DFT results

r2SCAN+rVV10 predicts that copper gallium telluride (CuGaTe<sub>2</sub>) (space group P3m1, #156) has a calculated band gap E<sub>g</sub> of 0.00 eV. In experiments on CuGaTe2 (phase not stated), the band gap is 1.23 eV (298 K, direct).
HSE06 predicts that lanthanum iron nitride (LaFeN<sub>3</sub>) (space group P2<sub>1</sub>/m, #11) has a calculated band gap E<sub>g</sub> of 0.41 eV.
HSE06 predicts that SnH<sub>3</sub>SBr<sub>3</sub> (space group Pmc2<sub>1</sub>, #26) has a calculated band gap E<sub>g</sub> of 1.39 eV.
HSE06 gives magnesium vanadium nitride (Mg<sub>4</sub>VN<sub>4</sub>) (space group P-1, #2) a calculated band gap E<sub>g</sub> of 0.43 eV.